Simulation summary

Task: estimate the GGA-PBE result for a neutral zirconium vacancy defect (Vac_Zr) (site 1 of 2) in rhombohedral NbZr₃C₄ (R3̄m) (32-atom simulation cell).
Answer: density of states within about 0.4 eV of the Fermi level 0.283 states/eV per atom

Task: estimate the r²SCAN result for tungsten replacing titanium (W_Ti) in orthorhombic Al₄MoTi (Amm2) (ε_biaxial = -1%, strain plane (010) in the ordered-cell basis, W doping level 25%).
Answer: density of states within about 0.4 eV of the Fermi level 0.564 states/eV per atom

Task: estimate the DFT-LDA result for orthorhombic Pb₃SnGe₂Si₂ (Fmm2).
Answer: density of states within about 0.4 eV of the Fermi level 0.334 states/eV per atom and energy of mixing from Sn2GeSi and Pb2GeSi in the Pmm2 structure 15.05 meV/atom

Task: estimate the SCAN result for hexagonal Nb₃C₂N (P6₃22).
Answer: density of states within about 0.4 eV of the Fermi level 0.417 states/eV per atom

Task: estimate the GGA-PBEsol result for monoclinic GeSi₃C₃Sn (Cm).
Answer: density of states within about 0.4 eV of the Fermi level 0.098 states/eV per atom

Task: estimate the GGA-PBE result for nitrogen replacing oxygen (N_O) in rhombohedral FeCdO₂ (R3̄m) (x_N = 7.14%).
Answer: density of states within about 0.4 eV of the Fermi level 0.512 states/eV per atom, spin polarisation near the Fermi level -91.90 %, net spin moment of the cell 29.33 μB and largest spin moment on one atom 3.686 μB

Task: estimate the vdW-DF-C09 result for monoclinic Pt₂IrPd₃Ge₃ (Pm).
Answer: density of states within about 0.4 eV of the Fermi level 0.376 states/eV per atom and energy of mixing from PdPtGe and PdIrGe in the Pm structure 15.26 meV/atom

Q: What does GGA-PBEsol give for orthorhombic Ni₁₀Co₂Fe₃Mn (Pmm2) (dopants on nearby sites)?
A: The density of states within about 0.4 eV of the Fermi level is 0.932 states/eV per atom, the spin polarisation near the Fermi level is -29.85 %, the net spin moment of the cell is 20.18 μB and the largest spin moment on one atom is 2.835 μB.